DFT results

[r2SCAN with HSE06 band edges] W/InGaP₂(001) metal-semiconductor junction (remark: this method failed a lab check: a barrier's change between two contacts on one III–V crystal; this method failed a lab check: a barrier's change between two nitrides or other such compounds on Si or Ge): barrier height ΦBn = 0.84 eV, barrier height ΦBp = 0.89 eV
[r2SCAN meta-GGA] a-Ta₀.₉Be₀.₁O₂.₃₅ in contact with GaN (remark: a learned potential made the glass): insulator density = 6.689 g/cc, high-frequency dielectric constant of the insulator = 3.859
[r2SCAN+rVV10 with HSE06 band edges] orthorhombic SnS(100)/rhombohedral Tl₂O(0001) heterointerface: VBM of the film relative to the substrate = 0.34 eV, CBM of the film relative to the substrate = 0.61 eV
[r2SCAN with HSE06 band edges] Ti3Pt5 on diamond(110) (remark: this method failed its lab check): barrier height ΦBn = 4.21 eV, barrier height ΦBp = 1.09 eV
[r2SCAN+rVV10 with HSE06 band edges] TaN(11-20) (P-62m) contact to tetragonal MgF₂(100) (remark: this method failed a lab check: a barrier's change between two metals on one substrate): barrier height ΦBn = 3.37 eV, barrier height ΦBp = 6.26 eV
[HSE06 with spin–orbit coupling] InAs0.625P0.375/Al0.625Ga0.375P0.25Sb0.75 on InAs0.625P0.375(110): CBM of the second layer relative to the first layer = 1.058 eV, VBM of the first layer relative to the second layer = -0.390 eV, calculated band gap of the first layer = 0.673 eV, calculated band gap of the second layer = 1.341 eV
[r2SCAN+rVV10] body-centered tetragonal In(110) on top of orthorhombic Ge₂ON₂(110): d_min (film–substrate) = 2.14 Å, interface dipole = -0.43 eV
[r2SCAN+rVV10] hexagonal Ni₃N(0001) on top of cubic ScF₃(110) (remark: this method failed a lab check: work of separation): work of interfacial separation = 0.67 J/m^2
[r2SCAN with HSE06 band edges] VPd₂/diamond(110) metal-semiconductor junction (remark: this method failed its lab check): barrier height ΦBn = 4.01 eV, barrier height ΦBp = 1.29 eV
[r2SCAN+rVV10 with HSE06 band edges] cubic ZnSe(110)/tetragonal ZnSiAs₂(110) heterointerface (remark: not checked against measurements): VBM of the film relative to the substrate = -0.90 eV, CBM of the film relative to the substrate = -0.26 eV
[r2SCAN+rVV10] rhombohedral Ni₃Se₂(10-11) on top of rhombohedral Sb₂Te₂Se(0001) (remark: this method failed a lab check: work of separation): work of interfacial separation = 0.41 J/m^2
[a dielectric-dependent hybrid with spin–orbit coupling] AgNbO₃/AgNb₀.₂₅Ta₀.₇₅O₃ heterojunction, coherently strained to (001)-oriented PbGeO₃ (remark: this method failed a lab check: barrier for electrons): CBM of the second layer relative to the first layer = 0.523 eV
[r2SCAN with HSE06 band edges] PdZn/GaN(0001) metal-semiconductor junction (remark: this method failed its lab check): barrier height ΦBn = 1.41 eV, barrier height ΦBp = 1.74 eV
[r2SCAN with HSE06 band edges] crystalline RhW–a-HfO₂ interface, interfacial oxygen 7 nm⁻² (remark: a learned potential made the glass; doubtful): barrier height ΦBp = 2.635 eV
[a dielectric-dependent hybrid with spin–orbit coupling] BaSn0.75Hf0.25O3/Bi0.5La0.5YO3 heterojunction, coherently strained to (001)-oriented BaSn0.75Hf0.25O3 (remark: this method failed a lab check: barrier for electrons): CBM of the second layer relative to the first layer = 1.140 eV
[r2SCAN+rVV10 with HSE06 band edges] Cr(110) in contact with pseudobrookite-type Ta₃N₅(011): barrier height ΦBn = 0.17 eV